Ba-alloyed SrTiO3 perovskite with 4 Ba on the Sr sublattice per 8 formula units, one quasi-random cell, (111) film at 0% biaxial strain, space group Cc by GGA-PBEsol (remark: not checked against measurements; for one orientation of the dopants) → strain energy relative to the stress-free cell -0.1 meV per formula unit, mean in-plane stress (positive if tensile) -0.1 GPa